## bare a-InGaZnO4 surface, surface Ga atom (bonded to 4 O, and to N of the adsorbate; 2.0 Å below the adsorbate-free surface's top heavy atom) beside intact adsorbed Hf(NMe2)4, 0.86 nm⁻² coverage
PBEsol ΔSCF on r2SCAN+rVV10 geometries results
remark: its lab check passed, but had no case like this; one small patch, and a learned potential made the glass; partly dissociated, with a bond stretched by over 18%
gallium 2p3/2 core-electron binding energy shift (ΔCEBE) from the same level in the substrate: 0.04 eV